{"compound": "amorphous InGaZnO4", "system": "O atom (bonded to 1 In and 2 Ga; 3.40 Å from the defect) at interstitial H (charge +1; as a hydroxyl; nearest metals In at 2.3 Å, Ga at 2.4 Å, In at 2.5 Å, Ga at 2.6 Å and Ga at 2.9 Å)", "method": "LAK on r2SCAN geometries", "remark": "such values missed their lab check; a learned potential made the glass", "¹⁷O C_Q [MHz]": 4.62}
{"compound": "H2S adsorbed on α-quartz SiO2(0001) with 9.7 geminal silanols per nm²", "system": "coverage 0.70 per nm², intact", "method": "r2SCAN+rVV10", "q_ads (Bader, net) [e]": 0.02, "vacuum energy level shift on adsorption [eV]": -0.07}
{"compound": "isolated copper adatom on the (0001) surface of ruthenium subjected to 1.5% tensile biaxial strain", "method": "transition-state theory on PBEsol with r2SCAN+rVV10's prefactor", "remark": "not checked against measurements", "site-to-site jump frequency per path along the easiest direction at 25 °C [s⁻¹]": 9.7e+09, "site-to-site jump frequency per path along the easiest direction at 100 °C [s⁻¹]": 2.9e+10, "site-to-site jump frequency per path along the easiest direction at 250 °C [s⁻¹]": 9.9e+10}
{"compound": "bare Mo(110) surface", "system": "Ti atom (in C6H18N3Ti; bonded to 3 N, and to 2 Mo of the surface) of the adsorbed product of the step Ti(NMe2)4 → Ti(NMe2)3* + NMe2*, surface concentration Γ = 0.89 nm⁻²", "method": "PBEsol ΔSCF on r2SCAN+rVV10 geometries", "remark": "its lab check passed, but had no case like this; its calibration, in a metal, may not carry over; the product may have lower forms; less sure for a transition metal in a compound", "titanium 2p3/2 electron binding energy below the Fermi level after calibration against a single experimental peak [eV]": 454.36}
{"compound": "free-standing (100) slab of polar orthorhombic (Pca21) HfO2 with 4 cation layers", "system": "polar axis along c, clean surfaces", "method": "HSE06 on r2SCAN+rVV10 geometries", "remark": "this method missed its lab check; the k-mesh can miss a band edge", "mean bulk-based ionization potential (IP) of the top and bottom surfaces [eV]": 8.69}
{"compound": "the reaction HF* → F* + H* on Rh(111)", "method": "rev-vdW-DF2", "remark": "not checked against measurements", "reaction energy with each species adsorbed separately [eV]": -0.21}
{"compound": "HfZrO4", "space_group": "Pc", "system": "C on O's site next to F on O's site, an ordered alloy, in its lowest form at each charge", "method": "DFT-HSE06", "remark": "the supercell may bias an open shell's anisotropy; not checked against measurements", "CTL (-1/-2) referenced to the valence band edge, cell volume changed hydrostatically by -1.5% [eV]": 5.600, "CTL (-1/-2) referenced to the valence band edge, cell volume changed hydrostatically by +1.5% [eV]": 5.476, "CTL (-1/-2) referenced to the valence band edge, -2% in-plane biaxial strain on (001) [eV]": 5.570, "CTL (-1/-2) referenced to the valence band edge, +2% in-plane biaxial strain on (001) [eV]": 5.494, "CTL (-1/-2) referenced to the valence band edge at -1% strain, uniaxial loading along [100] [eV]": 5.513, "CTL (-1/-2) referenced to the valence band edge at +1% strain, uniaxial loading along [100] [eV]": 5.556}
{"compound": "a stack of MoSe2, WSe2 and WSe2 (bottom to top) in AbA CaC AbA stacking", "system": "sites lettered from the bottom, anions in capitals, strained to a common lattice", "method": "DFT (LDA)", "remark": "not checked against measurements", "VBM relative to the vacuum level above [eV]": -5.164, "CBM energy referenced to the top-surface vacuum level [eV]": -4.123}
{"compound": "HfO2 in the polar orthorhombic Pca2_1 structure with Gd replacing 3.12% and Sc replacing 3.12% of the cations, charge-balanced by vacancies on 1.56% of the O sites", "system": "fully relaxed, single Hf30GdScO63 SQS", "method": "r2SCAN+rVV10", "remark": "not checked against measurements", "BH [GPa]": 223, "shear modulus G (VRH) [GPa]": 112}
{"compound": "Al adatom on CuAl(001) (C2/m, Al/Cu termination)", "system": "ideally cleaved surface, lowest-energy termination, cell angle β = 125°", "method": "r2SCAN + transition-state theory with r2SCAN vibrations", "remark": "this method missed its lab check on pure metals' adatoms", "base-10 logarithm of the defect diffusion coefficient (cm²/s) across [0-10] at 300 °C": -9.8, "decimal logarithm of the thickness-weighted surface mass diffusivity δD in cm³/s at 100 °C, across [0-10], in the stoichiometric crystal": -27.7, "decimal logarithm of the thickness-weighted surface mass diffusivity δD in cm³/s at 300 °C, across [0-10], in the stoichiometric crystal": -21.2, "decimal logarithm of the thickness-weighted surface mass diffusivity δD in cm³/s at 400 °C, across [0-10], in the stoichiometric crystal": -19.4}
{"compound": "noncentrosymmetric orthorhombic Pca2₁ polymorph of Hf0.5Zr0.5O2", "system": "in-plane lattice fixed to the polar phase's (111) plane at -3% biaxial strain, most stable orientation of this phase, one Hf16Zr16O64 special quasirandom structure", "method": "r2SCAN+rVV10", "V/N_cation [Å3]": 32.34, "mean in-plane stress (tensile positive) [GPa]": -13.7}
{"compound": "tetragonal (P42/nmc) ZrO2 with Ga on 6.25% of the cation sites and compensating vacancies on 1.56% of the O sites", "system": "clamped to the polar phase's (001) plane at +1% biaxial strain, in its own lowest orientation, one quasi-random Zr30Ga2O63 cell", "method": "DFT (LDA)", "remark": "not checked against measurements", "shortest edge length of the pseudo-cubic unit cell [angstrom]": 4.991, "pseudocubic lattice parameter bpc, with apc ≤ bpc ≤ cpc [angstrom]": 5.057, "largest of the three pseudocubic cell lengths [angstrom]": 5.249}